Computed values

At the DFT-r2SCAN level, the (10-11) surface of hexagonal Hf3Sc in P6_3/mmc, hexagonal shows a surface energy of 1.97 J/m2.